vacancy-compensated Sc-doped Pca2₁ Hf0.25Zr0.75O2, Sc on 12.5% of cation sites and vacancies on 3.12% of O sites, zero stress, single Zr21Hf7Sc4O62 SQS, single domain, axis 1 ∥ long axis, axis 3 ∥ P (fluorite reference) / PBEsol (remark: not checked against measurements; functionals disagree widely) / piezoelectric constant d33: -0.2 pm/V / piezoelectric constant d33,f of a clamped film (along c): -0.45 pm/V
hexagonal wurtzite AlN with 2.08% anion-site As doping, relaxed lattice, Al48N47As simulation cell, single ferroelectric domain / r²SCAN+rVV10 (remark: this method missed its lab check) / piezoelectric constant d33: 5.3 pm/V / piezoelectric constant d31: -2.1 pm/V / piezoelectric constant d15: -2.6 pm/V / piezoelectric constant d33,f of a clamped film (along c): 4.09 pm/V
La/P co-substituted Pca2₁ HfO2 (La on 3.12% of cation sites, P on 3.12% of cation sites), zero stress, single Hf30LaPO64 SQS, single domain, axis 1 ∥ long axis, axis 3 ∥ P (fluorite reference) / LDA (remark: not checked against measurements) / piezoelectric constant d33: -2.2 pm/V / piezoelectric constant d31: -2.2 pm/V / piezoelectric constant d32: -1.6 pm/V / piezoelectric constant d15: -0.9 pm/V / piezoelectric constant d24: 8.5 pm/V / piezoelectric constant d33,f of a clamped film (along c): -3.56 pm/V
Ca/W co-substituted Pca2₁ ZrO2 (Ca on 3.12% of cation sites, W on 3.12% of cation sites), zero stress, single Zr30CaWO64 SQS, single domain, axis 1 ∥ long axis, axis 3 ∥ P (fluorite reference) / HSE06 (remark: not checked against measurements) / piezoelectric constant d33: -2.0 pm/V / piezoelectric constant d31: -8.1 pm/V / piezoelectric constant d32: -2.4 pm/V / piezoelectric constant d15: -5.7 pm/V / piezoelectric constant d24: 7.2 pm/V / piezoelectric constant d33,f of a clamped film (along c): -4.42 pm/V
Mg/Mo co-substituted Pca2₁ HfO2 (Mg on 6.25% of cation sites, Mo on 6.25% of cation sites), zero stress, single Hf28Mg2Mo2O64 SQS, single domain, axis 1 ∥ long axis, axis 3 ∥ P (fluorite reference) / r²SCAN (remark: not checked against measurements) / piezoelectric constant d33: -1.9 pm/V / piezoelectric constant d31: -8.3 pm/V / piezoelectric constant d32: -1.5 pm/V / piezoelectric constant d15: -5.8 pm/V / piezoelectric constant d24: 7.5 pm/V / piezoelectric constant d33,f of a clamped film (along c): -4.04 pm/V
wurtzite BeO alloyed with Zn at 25% of the cation sites, fully relaxed, single Be36Zn12O48 SQS, single domain / r²SCAN+rVV10 (remark: not checked against measurements) / piezoelectric constant d33: 2.3 pm/V / piezoelectric constant d31: -1.3 pm/V / piezoelectric constant d15: -1.9 pm/V / piezoelectric constant d33,f of a clamped film (along c): 1.61 pm/V
Sc/Mo co-substituted Pca2₁ HfO2 (Sc on 6.25% of cation sites, Mo on 3.12% of cation sites), zero stress, single Hf29Sc2MoO64 SQS, single domain, axis 1 ∥ long axis, axis 3 ∥ P (fluorite reference) / r²SCAN+rVV10 (remark: not checked against measurements) / piezoelectric constant d33: -2.1 pm/V / piezoelectric constant d31: -3.9 pm/V / piezoelectric constant d32: -2.0 pm/V / piezoelectric constant d15: -3.2 pm/V / piezoelectric constant d24: 7.0 pm/V / piezoelectric constant d33,f of a clamped film (along c): -3.77 pm/V
wz-GaN:Sr,Zr with 8.33% Sr and 8.33% Zr as percentages of all cation sites, fully relaxed, single Ga40Sr4Zr4N48 SQS, single domain / LDA (remark: the same calculation in r2SCAN+rVV10 missed its lab check) / piezoelectric constant d33: 5.1 pm/V / piezoelectric constant d31: -2.5 pm/V / piezoelectric constant d15: -4.8 pm/V / piezoelectric constant d33,f of a clamped film (along c): 3.32 pm/V
polar o-phase HfO2 (Pca21, No. 29) with anion-site fractions of 1.56% N and 1.56% H, fully relaxed Hf32O62NH supercell, single-domain, x_1 along the long axis and x_3 along P, with P referenced to fluorite / LDA (remark: not checked against measurements) / piezoelectric constant d33: -2.1 pm/V / piezoelectric constant d31: -1.4 pm/V / piezoelectric constant d32: -1.9 pm/V / piezoelectric constant d15: -1.5 pm/V / piezoelectric constant d24: 7.1 pm/V / piezoelectric constant d33,f of a clamped film (along c): -3.18 pm/V
wurtzite ZnS alloyed with Ca at 33.3% of the cation sites, fully relaxed, single Zn32Ca16S48 SQS, single domain / HSE06 (remark: not checked against measurements; uncertain, as one strain is very soft) / piezoelectric constant d33: 37.3 pm/V / piezoelectric constant d31: -14.0 pm/V / piezoelectric constant d15: -10.2 pm/V
wurtzite AlN alloyed with Fe at 25% of the cation sites, fully relaxed, single Al36Fe12N48 SQS, single domain / HSE06 (remark: the same calculation in r2SCAN+rVV10 missed its lab check; an electronic state is unsure) / piezoelectric constant d33: 5.9 pm/V / piezoelectric constant d31: -2.5 pm/V / piezoelectric constant d15: -2.3 pm/V / piezoelectric constant d33,f of a clamped film (along c): 4.11 pm/V
Sc/V co-substituted Pca2₁ HfO2 (Sc on 9.38% of cation sites, V on 9.38% of cation sites), zero stress, single Hf26Sc3V3O64 SQS, single domain, axis 1 ∥ long axis, axis 3 ∥ P (fluorite reference) / LDA (remark: not checked against measurements; uncertain, as one strain is very soft; functionals disagree widely) / piezoelectric constant d33: -2.3 pm/V